First-principles data

Calculations on Ca$_{Ba}$ in Ba$_2$SrS$_3$ [P$\bar{3}$m1, #164] (1/18 substitution) with r²SCAN yield a substitution energy of 0.34 eV.
Calculations on Ca$_{Y}$ (5-fold site) in Y$_5$Ir$_3$ [Cc, #9] (1/20 substitution) with r²SCAN yield a lattice constant a of 12.67 Å, a lattice constant b of 11.01 Å, a lattice constant c of 6.260 Å, a mean distance from the doped site to its 5 nearest neighbours of 3.080 Å and a change in volume per atom of -0.090 %.
With HSE, we obtain for SrCaTa2N2O4 [Pm] (remark: doubtful: it includes the strain energy of another functional's geometry) an energy of mixing from SrTaNO2 and CaTaNO2 in the Pmc21 structure of 6.618 meV/atom.
With HSE, we obtain for ordered AgAl$_{0.25}$Ga$_{0.75}$S$_2$ [C2, #5] a calculated band gap of 2.48 eV.
With r²SCAN, we obtain for Ti$_3$MnO$_8$ [Cm, #8] (remark: doubtful) a hole mass (harmonic mean over directions) of 2.950 m_e.
With HSE, we obtain for the (100) surface of LaAg4Al2 [I4/mmm] (3.5 Å film) (remark: doubtful) a work function of 4.19 eV.
Calculations on ordered K$_{0.25}$Na$_{1.75}$O [Imm2, #44] with LDA (remark: doubtful: it includes the strain energy of another functional's geometry) yield a formation energy of -1.45 eV per atom.
Calculations on In$_{Zn}$ in ilmenite-type ZnSiO$_3$ [R$\bar{3}$, #148] (1/8 substitution) with HSE (remark: doubtful) yield a net spin moment of the cell of 0.000 μB and a largest spin moment on one atom of 0.000 μB.
Calculations on Ir$_{Fe}$ (3-fold site) in Fe$_2$SnBiO$_6$ [R3, #146] (1/8 substitution) with GGA-PBEsol (remark: not the ground state) yield a density of states within about 0.4 eV of the Fermi level of 0.483 states/eV per atom, a spin polarisation near the Fermi level of -92.98 %, a net spin moment of the cell of 31 μB and a largest spin moment on one atom of 3.623 μB.
With HSE06+BSE, we obtain for Cd$_2$Nb$_2$O$_7$ [C2/m, #12] a binding energy of the lowest direct exciton of 0.733 eV, an energy of the lowest bright exciton of 4.089 eV, an onset of strong absorption (10 per μm) of 4.066 eV, a reflectance at 589 nm of 13.18 % and a refractive index at 589 nm of 2.140.
With MACE-MPA-0 (machine-learned potential), we obtain for ordered Hf$_{0.25}$Ti$_{0.75}$ZrO [P3m1, #156] a volume of 14.6 Å³ per atom.
With HISS, we obtain for SrAuP [P213] a calculated band gap of 1.33 eV.
Calculations on a freestanding sheet of ZrSe$_2$Br$_2$ [P$\bar{1}$, #2] (2-layer stack) with HSE06+D3 yield a calculated smallest direct gap of 2.258 eV.
With HISS, we obtain for the (0 0 1) surface plane of In$_2$GaSb$_3$ [C2/m, #12] (16.8 Å thin film) a density of states within about 0.2 eV of the Fermi level of 0.381 states/eV per atom.
With GGA-PBEsol, we obtain for the (1 0 0) surface plane of KLi$_2$As [Pmmn, #59] (8.9 Å thin film) a surface energy of 0.58 J/m².
Calculations on KNaTlPO$_4$ [I$\bar{4}$, #82] with HSE yield a calculated band gap of 4.91 eV.
With r²SCAN, we obtain for Mo$_{Fe}$ (next to 4 Fe and 8 Ni) in Fe$_3$Ni$_5$ [Cmmm, #65] (1/12 substitution) (remark: doubtful) a lattice constant a of 7.116 Å, a lattice constant b of 7.106 Å, a lattice constant c of 3.525 Å, a mean distance from the doped site to its 12 nearest neighbours of 2.543 Å and a change in volume per atom of 1.092 %.
Calculations on CuBSTe [I212121] with SOGGA yield a formation energy of -0.06 eV per atom.
Calculations on N$_{S}$ in Ba$_3$Cr$_2$S$_6$ [R$\bar{3}$c, #167] (1/24 substitution) with HSE (remark: not the ground state) yield a calculated widest gap near the Fermi level of 1.777 eV, a calculated gap between filled and empty levels of 1.777 eV, a net spin moment of the cell of 23 μB and a largest spin moment on one atom of 3.640 μB.
Calculations on a freestanding sheet of Hf$_3$S$_2$Se$_2$Te$_2$ [C2, #5] (2-layer stack) with r²SCAN+D3(BJ) yield an ionization potential of 5.58 eV.
Calculations on the (11$\bar{2}$0) surface plane of BaSrRhGe [R3m, #160] (6.5 Å thin film) with r²SCAN+SOC yield a surface energy of 0.61 J/m².
With GGA-PBEsol, we obtain for the (1 0 0) surface plane of Pt$_4$Ni$_3$Sn [I4/mmm, #139] (7.8 Å thin film) a density of states within about 0.2 eV of the Fermi level of 1.327 states/eV per atom, a spin polarisation near the Fermi level of -38.89 % and a largest spin moment on one atom of 0.604 μB.
With TM, we obtain for Cd$_{Hg}$ in RhHg$_2$ [P4/mmm, #123] (1/16 substitution) (remark: doubtful: it includes the strain energy of another functional's geometry) a substitution energy of -0.14 eV.
With r²SCAN, we obtain for Hf3TiN4Se2 [Cm] a volume of 14.5 Å³ per atom.
Calculations on Nb$_{Hf}$ (site 1 of 2) in Hf$_4$ZnC$_2$Sb [P$\bar{6}$m2, #187] (1/16 substitution) with r²SCAN yield a substitution energy of 0.66 eV.
Calculations on the (1 0 0) surface plane of Sr$_2$As [I4/mmm, #139] (4.8 Å thin film) with BEEF-vdW yield a work function of 2.49 eV.
Calculations on C$_{N}$ in filled β-Mn-type Mo$_3$Ni$_2$N (1/4 substitution) with r²SCAN yield a lattice constant a of 6.620 Å, a mean distance from the doped site to its 6 nearest neighbours of 2.084 Å and a change in volume per atom of 0.461 %.
With PET-OMat-S (machine-learned potential), we obtain for Cu3AgCd2Sn2Se8 [C2] a bulk modulus of 50 GPa.
Calculations on Cr$_{Ge}$ in chalcopyrite ZnGeAs$_2$ (1/8 substitution) with LDA (remark: doubtful: it includes the strain energy of another functional's geometry) yield a substitution energy of 1.58 eV.
With MACE-MPA-0 (machine-learned potential), we obtain for TiCrIrZn [F$\bar{4}$3m, #216] a formation energy of -0.35 eV per atom.
Calculations on YRu2Ge2 [I4/mmm] with WC (remark: doubtful: it includes the strain energy of another functional's geometry) yield a formation energy of -0.67 eV per atom.
With vdW-DF2, we obtain for the (0001) surface of IrPt3Sb8 [R-3] (3.7 Å film) a work function of 4.55 eV.